Simulation summary

HSE06-D3(BJ)//r2SCAN+rVV10 gives the reaction Si3H8(g) → Si3H7* + H* (dissociative adsorption) at the two atoms of one dimer (bare Si and bare Si) on clean Si(001)-2×1 (2.36 nm² cell) (remark: r2SCAN+rVV10 missed its lab check on barriers; a lower path may exist) a barrier height referenced to the adsorbed state of 0.21 eV, a TS energy vs. separated reactants of -0.83 eV, a reverse activation barrier Ea(rev) of 2.03 eV and an overall barrier height, largest energy difference between any state and a later, higher one of 0.21 eV.
rev-vdW-DF2//r2SCAN+rVV10 predicts that the reaction Cl* + Si2H6 → SiH3* + SiH3Cl on Si0.5Ge0.5(100)-(2×1), with one Cl on each dimer atom (1.22 nm² cell) (remark: r2SCAN+rVV10 missed its lab check on barriers; a lower, reacted state exists; one random arrangement of the alloy) has a surface reaction barrier starting from the adsorbed state of 1.63 eV.
ωB97M-V//r2SCAN+rVV10 predicts that the reaction O-H* + (O)2AlCl* → (O)3Al* + HCl (later ligand exchange; following O-H* + AlCl3 → O-AlCl2* + HCl and then O-H* + O-AlCl2* → (O)2AlCl* + HCl; the grafted Al is bonded to two O and one OH of the surface) on amorphous SiO2 with 4.1 OH per nm² (1.45 nm² cell) (remark: r2SCAN+rVV10 missed its lab check on barriers; one patch of a glass that a learned potential made) has an activation energy barrier (Ea) of 1.06 eV, a backward barrier from the adsorbed products of 0.03 eV and an overall energy barrier including desorption (largest rise from any state to a later one) of 1.44 eV.
r2SCAN+rVV10 gives the reaction N-SiH3* + NH3 + NH3 → N-SiH2(NH2)* + H2 + NH3 (co-reactant's ligand exchange; following N-H* + SiH3(NiPr2) → N-SiH3* + HNiPr2; the grafted Si is bonded to one NH of the surface) on β-Si₃N₄(0001) with mixed NH₂ (6.0 per nm²) and NH (6.0 per nm²) termination (1.50 nm² slab cell) (remark: this method missed its lab check on barriers) a barrier height referenced to the adsorbed state of 1.07 eV, a TS energy vs. separated reactants of 0.36 eV and a backward barrier from the adsorbed products of 1.29 eV.